We ran r²SCAN on MgZrSe$_{2}$ in P6$_{3}$/mmc, hexagonal and found that its electron band mass is 0.59 m0.

When Ag3VS3Se in R3m is calculated with LDA (remark: doubtful), the electron band mass is 1.83 m0.

We ran vdW-DF2 on YAlP$_{2}$ in P3m1, trigonal and found that its electron band mass is 0.18 m0.

When ordered Sc$_{0.6}$Ga$_{0.4}$N in C2/m, monoclinic is calculated with GGA-PBEsol, the electron band mass is 0.40 m0.

When NaLaRuH$_{6}$ in F$\bar{4}$3m, cubic is calculated with TM, the electron band mass is 0.75 m0.

We ran WC on Mg$_{6}$NPSb$_{2}$ in Fm$\bar{3}$m, cubic and found that its electron band mass is 0.18 m0.

We ran GGA-PBEsol on YRb₂KI₆ in No. 148 (remark: doubtful) and found that its electron band mass is 2.26 m0.

When K$_{3}$ScBr$_{6}$ in C2/m, monoclinic is calculated with r2SCAN+D3(BJ)-ATM (remark: doubtful), the electron band mass is 3.13 m0.

When ordered Al$_{0.4}$In$_{0.4}$Ga$_{0.2}$N in R$\bar{3}$m, rhombohedral is calculated with r²SCAN (remark: doubtful), the electron band mass is 0.31 m0.

When ordered ZnGeP$_{1.5}$Sb$_{0.5}$ in C2, monoclinic is calculated with PBEsol+D3, the electron band mass is 0.08 m0.

We ran r2SCAN+D3(BJ)-ATM on Sr$_{3}$Ta$_{2}$O$_{8}$ in R$\bar{3}$m, rhombohedral and found that its electron band mass is 0.44 m0.

When ordered Mg$_{0.25}$Hg$_{0.25}$Zn$_{0.5}$S in I$\bar{4}$2m, tetragonal is calculated with r2SCAN+D3(BJ), the electron band mass is 0.21 m0.